the gas-phase dissociation SeOF⁺ → SeF⁺ + O / ωB97M-V//ωB97X-D3(BJ) (remark: not checked against measurements) / ΔE of dissociation at 0 K 4.17 eV
amorphous HfO2 with 6.7 OH per nm², MoO2Br2 adsorbed, 1.19 nm² cell / optB88-vdW//r²SCAN+rVV10 (remark: not checked against measurements; one patch of a glass that a learned potential made) / molecular E_ads, negative for exothermic adsorption -1.77 eV